Cu(100) (clean surface), reaction MoOCl4 → MoOCl3* + Cl*, 1.01 nm² cell; rev-vdW-DF2//r2SCAN+rVV10 (remark: not checked against measurements); final-state energy with products adsorbed, relative to reactants at infinite separation: -2.78 eV
the reaction SiH2F2* → SiH2F* + F* on Ni/Si-terminated NiSi(111); rev-vdW-DF2 (remark: not checked against measurements); reaction energy relative to isolated adsorbed species, without coadsorbate interactions: -0.99 eV
reaction Ru(CH3)Cp(CO)2* → Ru(CH2)Cp(CO)2* + H* on Ru(0001); optB88-vdW//rev-vdW-DF2 (remark: this method puts whole depositions too far uphill); reaction energy relative to isolated adsorbed species, without coadsorbate interactions: -0.52 eV
a-SiO2 with a free-OH surface coverage of 1.4 groups/nm², etch step (*O)3SiF + HF(g) + H2O(g) → (*O)2SiF2 + *OH + H2O(g) (HF breaking the Si-O back bond, with H2O as the proton's relay), at the Si that starts bonded to F at 1.58, O at 1.62, O at 1.64 and O at 1.66 Å, whose 1.66 Å bond breaks, 1.45 nm² cell; r2SCAN+rVV10 (remark: not checked against measurements; one patch of a glass that a learned potential made; one site of one small amorphous model; the surface is metastable, as it has a lower form); reaction energy from separated reactants to separated products at the most favorable site found: -2.01 eV; energy of the adsorbed products relative to the separated reactants: -2.50 eV
CH3CCH* dissociation to CH3CC* + H* at the (111) surface of rhodium; rev-vdW-DF2 (remark: not checked against measurements); reaction energy relative to isolated adsorbed species, without coadsorbate interactions: 0.28 eV
W(110) (clean surface), reaction Hf(NEtMe)4 → C12H31HfN4* + H* (by C-H scission; Hf(NEtMe)4 = tetrakis(ethylmethylamido)hafnium) at a full inhibitor layer of bis(dimethylamino)dimethylsilane (bound by SiMe2(NMe2)2 → SiC4H12N* + C2H6N*; 1.3 per nm²), 1.48 nm² cell; rev-vdW-DF2//r2SCAN+rVV10 (remark: not checked against measurements; a product has no bond to the surface, and might desorb); final-state energy with products adsorbed, relative to reactants at infinite separation: 0.16 eV
dissociation of H from adsorbed SiH2OC(CH3)(CHC(CH3)(O)), leaving SiHOC(CH3)(CHC(CH3)(O))* with H* also adsorbed, on the Co/Si-terminated (100) facet of CoSi; rev-vdW-DF2 (remark: not checked against measurements); reaction energy relative to isolated adsorbed species, without coadsorbate interactions: 0.46 eV
the reaction CH3C(CH2)CH2* → CH3C(CH)CH2* + H* on Mo(110); r2SCAN+rVV10//rev-vdW-DF2 (remark: not checked against measurements); reaction energy relative to isolated adsorbed species, without coadsorbate interactions: -0.41 eV
fluorinated silicate glass (SiOF) containing 7 at.% F (Si36F8O68 cell), reaction Si-F + HBr → Si-Br + HF of one molecule with one Si-F bond, at one 1.59 Å bond picked for a low transition state, with the attacked Si bonded to 1 F and 3 O, and the leaving F to 1 Si; rev-vdW-DF2 on r2SCAN+rVV10 geometries (remark: the same calculation in r2SCAN+rVV10 missed its lab check on reaction energies; the glass is a bond-switching model); energy of reaction (referenced to the free gas and pristine glass, with the byproduct desorbed to the gas phase, negative when favorable): 0.47 eV
the reaction (Cp)* → cyclo[CCHCHCHCH]* + H* on Co/Si-terminated CoSi2(110); r2SCAN+rVV10//rev-vdW-DF2 (remark: not checked against measurements); reaction energy relative to isolated adsorbed species, without coadsorbate interactions: 0.28 eV
the reaction cyclo[C(CH2CH3)(SiI3)CHCHCHCH]* → cyclo[C(CH2CH3)(SiI2)CHCHCHCH]* + I* on Si-terminated IrSi(011) (axes b < a < c); rev-vdW-DF2 (remark: not checked against measurements); reaction energy relative to isolated adsorbed species, without coadsorbate interactions: -2.30 eV
reaction Ti(N(CH3)2)2Cl2* → Ti(N(CH3)2)Cl2* + N(CH3)2* on Si-terminated C54-TiSi2(111) precovered with 17.6 Si per nm², 1.36 nm² cell; rev-vdW-DF2 (remark: this method puts whole depositions too far uphill; the surface itself rearranges; the layer rearranges into a lower form than its reference; the layer has a lower arrangement that the search missed; the search may have missed a lower arrangement of the layer); reaction energy relative to isolated adsorbed species, without coadsorbate interactions: -1.53 eV
Pt(111) (clean surface), reaction Ru(chd)(CO)3 → RuC9H8O3* (in which its Ru-C bond parts; Ru(chd)(CO)3 = tricarbonyl(1,3-cyclohexadiene)ruthenium), 1.07 nm² cell; r2SCAN+rVV10 (remark: not checked against measurements; its electronic state is in doubt); final-state energy with products adsorbed, relative to reactants at infinite separation: -2.94 eV
reaction HI* → H* + I* on Al-terminated θ-CuAl2(001) precovered with 10.9 F per nm², 1.46 nm² cell; r2SCAN+rVV10//rev-vdW-DF2 (remark: not checked against measurements; the surface itself rearranges; the layer rearranges into a lower form than its reference; the layer has a lower arrangement that the search missed; the search may have missed a lower arrangement of the layer; may include a further rebuilding of the surface); reaction energy relative to isolated adsorbed species, without coadsorbate interactions: -2.76 eV
AlF2I(a) → AlF2(a) + I(a) on the Al-terminated (110) face of Al3Ta; optB88-vdW//rev-vdW-DF2 (remark: this method puts whole depositions too far uphill); reaction energy relative to isolated adsorbed species, without coadsorbate interactions: 0.54 eV
surface step Ir(CH2CHCH2)2* + O* → Ir(CH2CHCH2)(CH2CHCH)* + OH* on the (211) face of iridium; RPBE//rev-vdW-DF2 (remark: this method puts whole depositions too far uphill); reaction energy relative to isolated adsorbed species, without coadsorbate interactions: -0.03 eV
reaction chain-C6* → 2 CCC* on Ni-terminated δ-Ni2Si(100) (axes b < a < c), chain-C6: a chain of bare carbon atoms; rev-vdW-DF2 (remark: not checked against measurements); reaction energy relative to isolated adsorbed species, without coadsorbate interactions: 1.25 eV
SiH3I(a) → SiH2I(a) + H(a) on the Si-terminated (111) face of NiSi2; rev-vdW-DF2 (remark: not checked against measurements); reaction energy relative to isolated adsorbed species, without coadsorbate interactions: -0.81 eV
adsorbate-free Si(100) with p(2×2) dimer buckling, reaction Ge2H6 → GeH3* + GeH3*, 1.18 nm² cell; rev-vdW-DF2//r2SCAN+rVV10 (remark: not checked against measurements; other bonds change too); ΔEr for forming the adsorbed products from the non-interacting reactants, with the surface annealed: -2.36 eV
CH3CHCHC* dissociation to CH3CCHC* + H* at the (0001) surface of cobalt; optB88-vdW//rev-vdW-DF2 (remark: not checked against measurements); reaction energy relative to isolated adsorbed species, without coadsorbate interactions: 0.00 eV
surface reaction CHNH(a) → HCN(a) + H(a) on the Si termination of hexagonal MoSi2(10-11); optB88-vdW//rev-vdW-DF2 (remark: not checked against measurements); reaction energy relative to isolated adsorbed species, without coadsorbate interactions: 0.01 eV
clean p(2×2)-reconstructed Si0.5Ge0.5(100) surface with asymmetric dimers, reaction SiH2Cl2 → SiH2Cl* + Cl*, 1.22 nm² cell; r2SCAN+rVV10 (remark: not checked against measurements; one random arrangement of the alloy); final-state energy with products adsorbed, relative to reactants at infinite separation: -1.84 eV
reaction of adsorbed Ti(C2H5)I3 with adsorbed H to give adsorbed TiI3 and adsorbed C2H6 on Al-terminated γ-TiAl(110); r2SCAN+rVV10//rev-vdW-DF2 (remark: this method puts whole depositions too far uphill; the slab's lower magnetic state isn't used); reaction energy relative to isolated adsorbed species, without coadsorbate interactions: 0.04 eV
decomposition of surface-bound C2H4 to 2 surface-bound CH2 fragments on silicon/titanium-terminated Ti5Si3(0001); r2SCAN+rVV10//rev-vdW-DF2 (remark: not checked against measurements; run without spin, with rev-vdW-DF2's change with spin added; the program warned about an electronic state); reaction energy relative to isolated adsorbed species, without coadsorbate interactions: -0.52 eV